First-principles data

crystal, symmetry, system, theory, remark, result
diamond cubic Si, Fd-3m, "Ge on Si's site, charge 0, atom: Si with 3 Si at 2.35 Å and 1 Ge at 2.40 Å, 2.4 Å from the defect", HSE06 ΔSCF on r2SCAN geometries, such values missed their lab check; one k-point can split like atoms by about 0.3 eV; the frozen core may make Si's shifts 10 to 20% too large, Si 2p XPS chemical shift relative to the defect-free host 0.01 eV
SiO2/Si(110) system with nitrogen incorporation, -, Si atom (bonded to 4 Si at 2.36 Å; 8.6 Å into the Si from the interface) in a stack, r2SCAN ΔSCF on HSE06 geometries, atoms' shifts narrowly missed their lab check; one small model of the interface; the frozen core made Si's shifts 12% too large in test molecules, silicon 2p binding energy minus its average over the interior of the Si layer 0.01 eV
SiO2 on 4H-SiC(0001) and (000-1), -, Si atom (bonded to 4 C at 1.88 to 1.97 Å; bonded to the added C; 0.7 Å into the 4H-SiC from the interface at the Si face (0001) of 4H-SiC) at interstitial C (charge 0; 1.0 Å into the amorphous SiO2 from the interface at the Si face (0001) of 4H-SiC) in a stack, PBEsol ΔSCF on HSE06 geometries, atoms' shifts narrowly missed their lab check; one small model of the interface; a bond of the stack has broken; the frozen core made Si's shifts 12% too large in test molecules, "Si 2p CLS vs. the same atom with the defect absent 0.41 eV; initial-state component of the Si 2p CLS vs. the same atom in the defect-free cell 0.57 eV; screening part of the defect-induced Si 2p core-level shift (same atom, with vs. without the defect) -0.16 eV"
SiO2 on Si0.75Ge0.25(001) strained to Si, -, Si atom (bonded to 3 O at 1.62 to 1.65 Å and 1 Si at 2.59 Å; 1.3 Å from the defect's centre; 1.2 Å into the amorphous SiO2 from the interface) at an O vacancy (charge 0; 0.7 Å into the amorphous SiO2 from the interface) in a stack, PBEsol ΔSCF on HSE06 geometries, atoms' shifts narrowly missed their lab check; one small model of the interface; the alloy is an ordered stand-in; the frozen core made Si's shifts 12% too large in test molecules, "Si 2p CLS vs. the same atom with the defect absent -0.92 eV; initial-state component of the Si 2p CLS vs. the same atom in the defect-free cell 0.01 eV; screening part of the defect-induced Si 2p core-level shift (same atom, with vs. without the defect) -0.93 eV"
4H-SiC, -, "O–C complex (OC–CSi), 4H polytype, charge 0, on the Si site with 4 C at 1.88 to 1.89 Å and the C site with 4 Si at 1.88 to 1.90 Å, atom: Si with 1 O at 1.83 Å and 3 C at 1.85 to 1.86 Å, 1.8 Å from the defect", r2SCAN ΔSCF, such values missed their lab check; the frozen core may make Si's shifts 10 to 20% too large, Si 2p binding energy shift with respect to the corresponding site in the pristine bulk 1.05 eV; Si 2p XPS chemical shift vs. the mean of all silicon sites in the defect-free crystal 1.07 eV; Si 2p initial-state CLS vs. the equivalent site in defect-free bulk 0.97 eV; final-state term of the Si 2p CLS (referenced to the equivalent site in the defect-free bulk) 0.08 eV